[a mean-field microkinetic model on rev-vdW-DF2 (worse than guessing on published processes)] thermal ALD of Ir on Ir(111) from Ir(EtCp)(CO)2, then CH3CH2OH, doses: 10 Pa for 2 s then 100 Pa for 10 s, with 5 s purges (remark: this model missed its lab check; the precursor already loosens a ligand as it lands; the model has no sink for the precursor's carbon, so any that stays limits growth; by-products leave only because the model's crowding weakens their binding; self-limited growth, with solid C favoured): net Ir deposition per ALD cycle at 200 °C = 0.15 atoms/nm²
[a mean-field microkinetic model on r²SCAN+rVV10//rev-vdW-DF2 (worse than guessing on published processes)] thermal ALD of IrSi on Si-terminated IrSi(011) (b < a < c setting) using CpIr(C2H4)2 followed by SiH3N(CH3)2, doses: 10 Pa for 2 s then 100 Pa for 10 s, with 5 s purges (remark: this model missed its lab check; growth from the precursor alone may be false; the model has no sink for the precursor's carbon, so any that stays limits growth; no growth of IrSi, with solid C favoured; that may be false, as this functional puts deposition too far uphill): net Ir deposition per ALD cycle at 200 °C = 0.00 atoms/nm², net Si deposition per ALD cycle at 200 °C = 0.00 atoms/nm², net Ir deposition per ALD cycle at 300 °C = 0.00 atoms/nm², net Si deposition per ALD cycle at 300 °C = 0.0058 atoms/nm²